We ran GGA-PBEsol on Ca2Ir2Al7Cd in P2/m and found that its B_0 is 82 GPa. We ran SevenNet-0 (machine-learned potential) on Nb3PdO8 in Cm (remark: doubtful: the cell is unstable against strain in DFT) and found that its B_0 is 50 GPa.